[MACE-MPA-0 (machine-learned potential)] PtPd2Te3Se3 (#146): heat of formation = -0.35 eV per atom
[DFT-PBEsol] ordered In0.4Al0.6P (#44): heat of formation = -0.43 eV per atom
[r2SCAN+D3(BJ)] GaAu2Y3 (#123): heat of formation = -0.86 eV per atom
[DFT-PBEsol] PtW2Ti (#40): heat of formation = -0.29 eV per atom
[PBEsol+D3] GaZn2AuSr (#107) (remark: doubtful: it includes the strain energy of another functional's geometry): heat of formation = -0.45 eV per atom
[DFT (LDA)] Al2CuIr (#67) (remark: doubtful: it includes the strain energy of another functional's geometry): heat of formation = -0.67 eV per atom
[DFT-r2SCAN] Be2Cd3Se2Te3 (#160): heat of formation = -0.50 eV per atom
[MACE-MPA-0 (machine-learned potential)] Sn3Si2Ge2C3 (#8): heat of formation = 0.42 eV per atom
[DFT-r2SCAN] InCuNi2 (#123): heat of formation = -0.05 eV per atom
[DFT (LDA)] C15 TaV2 (Fd-3m): heat of formation = -0.10 eV per atom
[DFT (LDA)] La2Cu2Sb2N (#139): heat of formation = -0.60 eV per atom
[DFT-r2SCAN] chalcopyrite LiInS2 (I-42d): heat of formation = -1.15 eV per atom
[LAK] CdLiKSe2 (#156) (remark: doubtful: it includes the strain energy of another functional's geometry): heat of formation = -1.20 eV per atom
[TPSS] scandium phosphate (ScPO4) (#13) (remark: doubtful: it includes the strain energy of another functional's geometry): heat of formation = -2.59 eV per atom
[DFT-PBEsol] B2PN (#122): heat of formation = -0.52 eV per atom
[PET-MAD-S 1.6 (machine-learned potential)] RaPdCl6 (R-3m): heat of formation = -1.48 eV per atom
[PET-OMat-S (machine-learned potential)] WMoSi2 (P21/m): heat of formation = -0.21 eV per atom
[SevenNet-l3i5 (machine-learned potential)] Bi3Sr6IBr2 (#12): heat of formation = -1.38 eV per atom
[DFT-PBEsol] SnNi4Y (#65): heat of formation = -0.42 eV per atom
[r2SCAN+D3(BJ)-ATM] Mg2HfZn6 (P6/mmm): heat of formation = -0.14 eV per atom
[PET-OMAD-S (machine-learned potential)] ZnY2Sb (#38): heat of formation = -0.76 eV per atom
[DFT-r2SCAN] CdNaKSe2 (#119): heat of formation = -1.09 eV per atom
[LDA+SOC] matlockite (PbFCl) (P4/nmm) (remark: doubtful: it includes the strain energy of another functional's geometry): heat of formation = -1.94 eV per atom; vs measured: formation enthalpy = -534.7 kJ/mol (298 K)
[DFT-PBEsol] chalcopyrite copper indium diselenide (#122): heat of formation = -0.41 eV per atom; vs measured: formation enthalpy = -200 kJ/mol